PBEsol predicts that ordered MgHf0.5Zr1.5In3 (space group #107) (P = 3 GPa) has a lowest optical phonon at the zone centre (negative if imaginary) of 51.78 cm⁻¹.
PBEsol gives ordered Zn2AsI0.5Br0.5 (space group #82) (under biaxial strain of -1.6% in the (100) plane) a computed smallest direct gap of 1.152 eV.
PBEsol gives In3AlAs2Bi2 (space group P3m1) (on the lattice of In3AlAs2Sb2) a density of states within about 0.2 eV of the Fermi level of 0.150 states/eV per atom.
r2SCAN predicts that TiTaWPt (space group P4mm) has a density of states within about 0.2 eV of the Fermi level of 0.622 states/eV per atom, a mean Fermi velocity of 3.951 10⁵ m/s, a Drude plasma energy (mean over directions) of 4.430 eV, a Drude plasma energy (in the basal plane) of 4.663 eV, a Drude plasma energy (along c) of 3.922 eV and a resistivity times mean free path, ρλ (mean over directions) of 12.46 10⁻¹⁶ Ω m².
r2SCAN+SOC predicts that SbTe5 (space group #10) has a density of states within about 0.4 eV of the Fermi level of 0.417 states/eV per atom.
r2SCAN predicts that Ag2P2O7 (space group C2/m) has a shortest distance from O to its first shell of neighbours of 1.510 Å and a longest distance from O to its first shell of neighbours of 1.583 Å.
LDA predicts that WVS3Se (space group #156) ((0001) biaxial strain, ε∥ = +1.5%, ε⊥ = 0) has a density of states within about 0.2 eV of the Fermi level of 0.406 states/eV per atom, a spin polarisation near the Fermi level of -41.51 % and a largest spin moment on one atom of 0.563 μB.
PBEsol predicts that Zn2SeTe (space group Pmmn) has a density of states within about 0.2 eV of the Fermi level of 0.304 states/eV per atom, a shear modulus (Hill average) of 33.53 GPa, a Young's modulus (Hill average) of 86.96 GPa, a Poisson's ratio (Hill average) of 0.297, a longitudinal speed of sound in a polycrystal of 4.119 km/s and a transverse speed of sound in a polycrystal of 2.215 km/s.